Calculated properties

SiO2 on pseudomorphic Si0.75Ge0.25(001) with the in-plane lattice constant of Si, Si dangling bond (backed by two Si and one Ge, a centre of the Pb family) with added S near the interface, 0.9 angstroms inside the Si0.75Ge0.25 from interface 1 by HISS (remark: one site in one model; a lower structure may be missing; the passivant also bonds to other atoms; the defect moves or rebonds away from this site; the same calculation in HSE06 missed its lab check) -> defect transition level (+1/0) above EV of Si0.75Ge0.25 0.25 eV
germanium interstitial (Ge_i) in the vicinity of the interface between HfO2/SiO2 and Si0.75Ge0.25(001) coherently strained to silicon, 0.9 Å into the Si0.75Ge0.25 from interface 4, the lower (001) face of Si0.75Ge0.25 against SiO2, bonded to 3 O at charge +2, bonded to 2 Si at charge -1 by HSE (remark: one site in one model; one charge is only metastable; its depth differs with its charge; this method missed its lab check) -> defect transition level (+2/+1) above EV of Si0.75Ge0.25 -0.16 eV, trap depth below the Si0.75Ge0.25 conduction band edge, +2/+1 transition 1.07 eV, defect level (+2/+1) above EV of a-HfO2 3.34 eV, thermodynamic transition level (+2/+1), energy below the conduction band minimum of amorphous HfO2 2.21 eV, defect level (+2/+1) above EV of a-SiO2 3.91 eV, thermodynamic transition level (+2/+1), energy below the conduction band minimum of amorphous SiO2 3.56 eV